Simulation summary

According to transition-state theory on rev-vdW-DF2//r2SCAN+rVV10, the reaction O-H* + BuCCH → O-(BuCCH·H)* (BuCCH = 1-hexyne) on methylated a-SiO₂ representing SiOCH, with surface densities of 2.8 nm⁻² for Si-CH₃ and 1.4 nm⁻² for OH (1.45 nm² supercell, gas pressure 10 Pa) (remark: this method missed its lab check on sticking probabilities; one patch of a glass that a learned potential made; the slab may have a lower form) has a log₁₀ of the net reaction rate per surface site (s⁻¹) at 150 °C, side reactions ignored of -14.6, a log₁₀ of the net reaction rate per surface site (s⁻¹) at 250 °C, side reactions ignored of -12.0, a log₁₀ of the net reaction rate per surface site (s⁻¹) at 350 °C, side reactions ignored of -10.2 and a log₁₀ of the net reaction rate per surface site (s⁻¹) at 450 °C, side reactions ignored of -8.9.
At the transition-state theory on r2SCAN+rVV10 level, the reaction O-H* + MoO2Cl2 → O-MoO2Cl* + HCl at a full inhibitor layer of chlorotrimethylsilane (bound by SiMe3Cl + H* → SiC3H9* + HCl; 2.7 per nm²) on amorphous Al2O3 with 7.2 OH per nm² (1.11 nm² cell, gas at 10 Pa) (remark: not checked against measurements; one patch of a glass that a learned potential made; the slab has a lower form; with estimated vibrations) shows a log₁₀ of the net reaction rate per surface site (s⁻¹) at 250 °C, side reactions ignored of -2.2, a log₁₀ of the net reaction rate per surface site (s⁻¹) at 400 °C, side reactions ignored of -2.0 and a log₁₀ of the net reaction rate per surface site (s⁻¹) at 550 °C, side reactions ignored of -1.8.
At the transition-state theory on rev-vdW-DF2//r2SCAN+rVV10 level, the reaction Ru(EtCp)2 → C14H17Ru* + H* (by C-H scission; Ru(EtCp)2 = bis(ethylcyclopentadienyl)ruthenium) at a full inhibitor layer of isopropanol (bound by iPrOH → C3H7O* + ½ H2; 3.8 per nm²), less one molecule per cell, on clean Ru(0001) (1.57 nm² supercell, gas pressure 10 Pa) (remark: not checked against measurements; a lower path may exist; assumes that the H is carried off; the inhibitors move aside, over an unknown barrier; the top may be a constrained point on the way into the layer; with estimated vibrations) shows a log₁₀ of the net reaction rate per surface site (s⁻¹) at 150 °C, side reactions ignored of -9.3, a log₁₀ of the net reaction rate per surface site (s⁻¹) at 250 °C, side reactions ignored of -7.9 and a log₁₀ of the net reaction rate per surface site (s⁻¹) at 350 °C, side reactions ignored of -6.8.
According to transition-state theory on rev-vdW-DF2//r2SCAN+rVV10, the reaction MoOF3* + H2 → MoHF3(OH)* on a-Si₃N₄ with chemisorbed MoOF₃ (NH₂: 4.3 nm⁻², NH: 4.3 nm⁻², formed via N-H* + MoOF₄ → N-MoOF₃* + HF) (1.16 nm² supercell, gas pressure 10 Pa) (remark: not checked against measurements; its edge-sharing tetrahedra may be unusually reactive; one patch of a glass that a learned potential made; the product can fall back, so it assumes a further step that takes 1 s; the slab has a lower form; with estimated vibrations) has a log₁₀ of the net reaction rate per surface site (s⁻¹) at 150 °C, side reactions ignored of -26.8, a log₁₀ of the net reaction rate per surface site (s⁻¹) at 250 °C, side reactions ignored of -23.6, a log₁₀ of the net reaction rate per surface site (s⁻¹) at 350 °C, side reactions ignored of -21.4 and a log₁₀ of the net reaction rate per surface site (s⁻¹) at 450 °C, side reactions ignored of -19.9.
According to transition-state theory on r2SCAN+rVV10, the reaction HfI4 → HfI3* + I* at a full inhibitor layer of 3-hexyne (bound by hexyne → C6H9* + ½ H2; 3.4 per nm²), less one molecule per cell, on clean W(110) (1.48 nm² supercell, gas pressure 10 Pa) (remark: not checked against measurements; an unconfirmed saddle; with estimated vibrations) has a log₁₀ of the net reaction rate per surface site (s⁻¹) at 150 °C, side reactions ignored of 4.0, a log₁₀ of the net reaction rate per surface site (s⁻¹) at 250 °C, side reactions ignored of 3.9 and a log₁₀ of the net reaction rate per surface site (s⁻¹) at 350 °C, side reactions ignored of 3.9.
At the transition-state theory on r2SCAN+rVV10 level, the reaction [C4H3S]* + MoO2Cl2 → Cl* + [C4H3S]MoO2Cl* at a full inhibitor layer of thiophene (bound by thiophene → C4H3S* + ½ H2; 3.9 per nm²) on clean (100)-oriented TiN surface (1.78 nm² supercell, gas pressure 10 Pa) (remark: not checked against measurements; its electronic state is in doubt; other bonds change too; the product can fall back, so it assumes a further step that takes 1 s; with estimated vibrations) shows a log₁₀ of the net reaction rate per surface site (s⁻¹) at 250 °C, side reactions ignored of 4.2, a log₁₀ of the net reaction rate per surface site (s⁻¹) at 400 °C, side reactions ignored of 2.8 and a log₁₀ of the net reaction rate per surface site (s⁻¹) at 550 °C, side reactions ignored of -0.2.
At the transition-state theory on ωB97M-V//r2SCAN+rVV10 level, the reaction [C4H9S]* + Hf(NMe2)4 → NMe2* + [C4H9S]Hf(NMe2)3 (Hf(NMe2)4 = tetrakis(dimethylamido)hafnium) at a full inhibitor layer of butanethiol (bound by BuSH + OH* → C4H9S* + H2O; 3.3 per nm²), less one molecule per cell, on amorphous HfO₂ with 6.7 OH/nm² (1.19 nm² supercell, gas pressure 10 Pa) (remark: not checked against measurements; from a constrained structure, not a true saddle; in the adsorbed product the ligand only bridges to the surface; one patch of a glass that a learned potential made; other bonds change too; the products lie above the transition state; the top may be a constrained point on the way into the layer; with estimated vibrations) shows a log₁₀ of the net reaction rate per surface site (s⁻¹) at 150 °C, side reactions ignored of -0.5, a log₁₀ of the net reaction rate per surface site (s⁻¹) at 250 °C, side reactions ignored of -1.0 and a log₁₀ of the net reaction rate per surface site (s⁻¹) at 350 °C, side reactions ignored of -0.6.